First-principles data

AgTeS2 (space group Pmn21), (010)-plane biaxial strain: +2%, cell clamped out of plane | SCAN+rVV10 (remark: doubtful: the average over energy may be far from the value at the Fermi level itself, and can even change the other way) | density of states within about 0.2 eV of the Fermi level 0.173 states/eV per atom
RhAl2Cu2 (space group P4/m) | DFT (PBEsol) | density of states within about 0.2 eV of the Fermi level 0.401 states/eV per atom
Ca2Rh3Pt (space group R-3m), P = 5 GPa | MS2 | density of states within about 0.2 eV of the Fermi level 0.688 states/eV per atom
Ta2WS2Se4 (space group P3m1) | r2SCAN+rVV10 | density of states within about 0.2 eV of the Fermi level 0.512 states/eV per atom